Simulation summary

| Formula | Symmetry | Method | Mixing energy relative to SiC and GeC in the F-43m structure [meV per atom] |
|---|---|---|---|
| C4 Ge1 Si3 | P-43m | DFT-LDA | 5.430 |
| C2 Ge1 Si1 | P-4m2 | PET-OMAD-S (machine-learned potential) | 14.52 |
| C4 Ge3 Si1 | P-43m | DFT-LDA | 4.929 |